We ran HSE06 + spin-orbit coupling on Al0.5Ga0.5As/AlAs0.6875P0.3125 on Al0.1875Ga0.8125As(001) and found that its electron barrier from the first layer into the second is -0.426 eV, its hole barrier from the first layer into the second is 0.395 eV, its calculated first layer's gap is 1.955 eV and its calculated second layer's gap is 1.925 eV.

We ran r2SCAN+rVV10 on a ZrSe2/BiITe van der Waals heterostructure and found that its binding energy is 12.71 meV/Å², its spacing is 3.531 Å and its interface dipole is 0.124 eV.

We ran r²SCAN on a LaSi contact on Si(001), with segregated Te and found that its interface energy is 0.45 J/m².

When a film of NbB2(10-11) on tetragonal BaTiO3(100) is calculated with r2SCAN+rVV10 (remark: this method failed a lab check: work of separation), the work of separation is 1.57 J/m².

When the interface of Cd0.3125Mg0.6875Te with In0.875Ga0.125Sb, coherently strained to (110)-oriented Cd0.3125Mg0.6875Te is calculated with HSE06 + spin-orbit coupling (remark: a layer has next to no gap), the hole barrier from the first layer into the second is -1.260 eV, the calculated first layer's gap is 2.357 eV and the calculated second layer's gap is 0.047 eV.

We ran r2SCAN+rVV10 with HSE06 band edges on the trigonal Si3N4(10-10)/hexagonal MoS2(0001) interface and found that its valence offset (film less substrate) is 0.07 eV and its conduction offset (film less substrate) is 4.77 eV.

We ran r²SCAN on N-for-Si substitution at the TiSi2(010)/Si(001) interface, TiSi2 in the C54 phase (1.35×10¹⁴ per cm²) (remark: another sort of site lies lower; a nearly equal site gives another shift; the contact is strongly strained; an idealized interface; this method failed its lab check) and found that its energy relative to the main interface site (as an interstitial, in the interior of Si) is 2.01 eV, its energy relative to the main interface site (in place of Si, in the interior of Si) is 2.18 eV, its energy relative to the main interface site (in place of Si, in the seventh atomic layer of Si) is 2.13 eV, its energy relative to the main interface site (in place of Si, in the third atomic layer of Si) is 0.67 eV, its energy relative to the main interface site (in place of Si, in the second atomic layer of Si) is 0.00 eV and its energy relative to the main interface site (in place of Si, in the first atomic layer of Si) is 0.07 eV.

We ran r²SCAN on NiAs on β-Ga2O3(-201) and found that its interface energy is 1.45 J/m².

We ran r2SCAN+rVV10 on Os(0001) on TaN(10−11) (ε-TaN structure) and found that its work of separation is 3.95 J/m², its work of adhesion (at most twice the metal's surface energy) is 3.95 J/m², its contact angle is 85 degrees and its spacing is 1.73 Å.

We ran r2SCAN+rVV10 with HSE06 band edges on the NdSe2(100)/cubic CdSe(110) interface (remark: 4f levels left out) and found that its valence offset (film less substrate) is 0.65 eV and its conduction offset (film less substrate) is -0.29 eV.

We ran r2SCAN+rVV10 on a film of NiAl(110) on tetragonal YSi2(001) and found that its work of separation is 2.50 J/m², its shortest distance across is 2.28 Å and its contact potential is 0.35 eV.

We ran HSE on substitutional As on the Si site at the WSi2(110)/Si(001) interface (1.12×10¹⁴ per cm²) (remark: a nearly equal site gives another shift; an idealized interface; the same calculation in r2SCAN failed its lab check) and found that its electron barrier is 0.54 eV and its hole barrier is 0.61 eV.

When Se in place of Si at the interface of Y3Si5(0001) on Si(111) (1.3×10¹⁴ per cm²) is calculated with HSE (remark: a lone dopant may differ; an idealized interface; the same calculation in r2SCAN failed its lab check), the electron barrier is 0.14 eV and the hole barrier is 1.01 eV.

When the AgInS2(110)/AlInP2(100) [zincblende (110)] interface is calculated with HSE (remark: not checked against measurements), the valence offset (film less substrate) is -0.46 eV and the conduction offset (film less substrate) is -1.19 eV.

We ran HSE on P in place of Si at the interface of TiSi(010) on Si(110) (1.59×10¹⁴ per cm²) (remark: an idealized interface; the same calculation in r2SCAN failed its lab check) and found that its shift of the electron barrier (doped less clean) is -0.02 eV.

When Zn_Al or Zn_Ga at the Al0.5Ga0.5As/GaAs(001) interface (1.56×10¹⁴ per cm²) is calculated with r²SCAN, the energy relative to the main interface site (in place of Ga, in the interior of GaAs) is -0.03 eV, the energy relative to the main interface site (in place of Ga, in the eighth atomic layer of GaAs) is -0.02 eV, the energy relative to the main interface site (in place of Ga, in the fourth atomic layer of GaAs) is 0.00 eV, the energy relative to the main interface site (in place of Ga, in the second atomic layer of GaAs) is 0.02 eV, the energy relative to the main interface site (in place of Ga, in the first atomic layer of Al0.5Ga0.5As) is 0.06 eV and the energy relative to the main interface site (in place of Al, in the first atomic layer of Al0.5Ga0.5As) is 0.04 eV.